First-principles data

crystal; space group; case; theory; remark; result
Ag2MgGeSe4; #82; -; r²SCANh; -; volume 26 Å³ per atom
Sc3SnB; Pm-3m; (100) surface; r2SCAN; -; surface energy 1.4 J/m²
K2Ga3; I4/mmm; -; r2SCAN; -; volume 27 Å³ per atom
beta-Ga2Se3; -; -; HSE06; -; "complexity factor of the electrons in HSE06 0.9; electron mass in HSE06, in the lightest direction 0.16 mₑ; electron mass in HSE06, in the heaviest direction 0.21 mₑ; least vertical distance from the electrons' band to the next, near its edge, in HSE06 0.48 eV; assured complexity factor of the electrons in HSE06 0.9; assured density-of-states mass of the electrons in HSE06 0.18 mₑ"
Y3Ge7(061) slab; #65; -; r2SCAN; -; surface energy 0.7 J/m²
Bi6IrO12; #148; -; r2SCAN; -; energy of formation -1.2 eV per atom
NiAs-type IrSn; P63/mmc; (11-20) surface; r2SCAN; -; surface energy 1.6 J/m²
Rb2PbO3; #36; -; HSE06; -; calculated least direct gap 2.82 eV
K2GeSe3; #2; -; HSE06; -; calculated least direct gap 2.77 eV
FeB-type YPt; -; -; r2SCAN; -; net moment 0.0 μB per atom
MgTaN2; #141; -; r2SCAN; -; "shear modulus 192 GPa; Young's modulus 464 GPa"
InSbS2(01-15) slab; #166; -; r²SCAN+rVV10; perhaps lowered by a distortion; surface energy 0.3 J/m²
Pd4Te; #43; -; r2SCAN; -; "shear modulus 22 GPa; Young's modulus 62 GPa"
alpha-SrTa2O6; -; -; an optimally tuned hybrid (PBE-based); -; "tuned share of exact exchange at short range 24.3 %; spread of the Wannier function that it's tuned on 1.11 Å²"
Sr2Mn2CuAs2O2; I-4m2; -; r2SCAN; -; bulk modulus 79 GPa
Dy2(SeO4)3; #60; -; HSE06; -; volume 18 Å³ per atom